Calculated properties

With RPBE//rev-vdW-DF2, we obtain for MoCl5 on CH3-precovered (6.5 nm⁻²) Si-terminated tetragonal MoSi2(112) (supercell area of 1.24 nm²) (remark: the same calculation in rev-vdW-DF2 missed its lab check on clean surfaces; the surface itself rearranges; includes a transfer of charge that depends on the cell, and is probably overstated; it may split as it lands; the layer has a lower arrangement that the search missed; may include a further rebuilding of the surface) an adsorption energy (negative if bound) of -0.16 eV.
With rev-vdW-DF2, we obtain for Si2Cl6 adsorbed on Si-terminated CoSi2(111) precovered with 5.4 Co per nm² (1.12 nm² cell) (remark: this method missed its lab check on clean surfaces) an adsorption energy (negative if bound) of -1.16 eV.
Calculations on N(CH3)3 on θ-CuAl2(101), Al/Cu termination with optB88-vdW//rev-vdW-DF2 (remark: the same calculation in rev-vdW-DF2 missed its lab check) yield an adsorption energy (negative if bound) of -1.10 eV and a formation energy (against CH4(g), NH3(g) and H2(g)) of 1.51 eV.
Calculations on CH4 adsorbed on Si-terminated Mo3Si(110) precovered with 7.4 CH3 per nm² (1.35 nm² cell) with RPBE//rev-vdW-DF2 (remark: the same calculation in rev-vdW-DF2 missed its lab check on clean surfaces; the layer has a lower arrangement that the search missed) yield an adsorption energy (negative if bound) of 0.05 eV and a change in adsorption energy from the clean surface (positive if weaker) of -0.04 eV.
Calculations on Mo(CO)6 on Mo(321) with 10.8 preadsorbed NH per nm² (supercell area of 1.67 nm²) with rev-vdW-DF2 (remark: this method missed its lab check on clean surfaces) yield an adsorption energy (negative if bound) of -0.45 eV.
Calculations on SiH4 adsorbed on F-precovered Ru(0001) with 11.8 F atoms per nm² (supercell area of 1.02 nm²) with rev-vdW-DF2 (remark: this method missed its lab check on clean surfaces) yield an adsorption energy (negative if bound) of -1.10 eV.
Calculations on IrF6 adsorbed on Al/Ir-terminated IrAl(110) precovered with 3.9 Al per nm² (1.02 nm² cell) with rev-vdW-DF2 (remark: this method missed its lab check on clean surfaces; an adsorbed state may be short-lived; it may split as it lands) yield an adsorption energy (negative if bound) of -7.78 eV.
Calculations on acetylacetone (enol) adsorbed on hydroxylated tetragonal SrTiO3(001), SrO-ended, with 3.3 OH that bridge two Sr and 3.3 lattice OH per nm² (coverage 0.83 per nm², intact) with r²SCAN+rVV10 (remark: not checked against measurements; the real surface's reconstruction is left out; the surface is metastable, as it has a lower form; at best metastable, as a reacted form is lower in r2SCAN+rVV10; a bond of the surface opens) yield an adsorption energy (negative if bound) of -1.35 eV.
With HSE06-D3//r²SCAN+rVV10, we obtain for Sn(NMe2)4 adsorbed on amorphous HfO2 with 6.7 F per nm² (coverage 0.84 per nm², intact) (remark: not checked against measurements; one small patch, and a learned potential made the glass; the surface is metastable, as it has a lower form) an adsorption energy (negative if bound) of -2.90 eV.
Calculations on CH3F adsorbed on Si-terminated ZrSi2(021) (axes c < a < b) with r²SCAN+rVV10//rev-vdW-DF2 (remark: the same calculation in rev-vdW-DF2 missed its lab check) yield an adsorption energy (negative if bound) of -0.37 eV and a formation energy (against CH4(g), HF(g) and H2(g)) of 0.83 eV.
Calculations on ZrCp(NMe2)3 adsorbed on fluorinated anatase TiO2(101), with 5.2 terminal F and 5.2 bridging F per nm² (coverage 0.86 per nm², intact) with rev-vdW-DF2//r²SCAN+rVV10 (remark: not checked against measurements; the gap nearly closes, so it's sensitive to the cell and method) yield an adsorption energy (negative if bound) of -1.53 eV.
With r²SCAN+rVV10//rev-vdW-DF2, we obtain for Al(EtCp)(CH3)2 adsorbed on Al-terminated NiAl(100) (remark: the same calculation in rev-vdW-DF2 missed its lab check; an adsorbate's ring lies on the surface, and has nearly left its metal) an adsorption energy (negative if bound) of -2.98 eV and a formation energy (against Al(s), CH4(g) and H2(g)) of 6.22 eV.
With RPBE//rev-vdW-DF2, we obtain for IrF5/Ir(100) (remark: the same calculation in rev-vdW-DF2 missed its lab check) an adsorption energy (negative if bound) of -2.74 eV and a formation energy (against Ir(s), HF(g) and H2(g)) of 3.37 eV.
Calculations on Si2H6 adsorbed on Ni/Si-terminated NiSi(111) precovered with 1.9 Me-amd per nm² (1.54 nm² cell, Me-amd: N,N'-dimethylacetamidinate) with optB88-vdW//rev-vdW-DF2 (remark: the same calculation in rev-vdW-DF2 missed its lab check on clean surfaces; an adsorbed state may be short-lived; the search may have missed a lower arrangement of the layer) yield an adsorption energy (negative if bound) of -0.60 eV.
With r²SCAN+rVV10, we obtain for EtOH adsorbed on fluorinated monoclinic ZrO2(001), with 7.5 bridging F per nm² (molecular adsorbate, areal density 0.93 nm⁻²) (remark: not checked against measurements) an adsorption energy (negative if bound) of -1.49 eV.
With rev-vdW-DF2//r²SCAN+rVV10, we obtain for Ru(EtCp)2 adsorbed on GaN(0001), with OH on three in four of the top Ga atoms and H2O on the rest (coverage 0.95 per nm², intact) (remark: not checked against measurements; the slab has an unscreened polarization field; the surface is metastable, as it has a lower form) an adsorption energy (negative if bound) of -0.70 eV.